First-principles data

With r2SCAN on HSE06 geometries, we obtain for a defect pair of Be replacing Al and Ge replacing Al (Be_Al–Ge_Al) in AlN (charge -1, spin 1/2, about Cs symmetry, nucleus: Al with 4 N at 1.89 to 1.91 Å, 2.94 Å from the atom with the most spin, mean of 2 alike, the lower in isotropic coupling's size of 2 such) (remark: this charge is never the stable one) a quadrupole coupling eQVzz/h of ²⁷Al of -2.51 MHz and a net spin on the atom (in its Voronoi cell) of 0.000 electrons.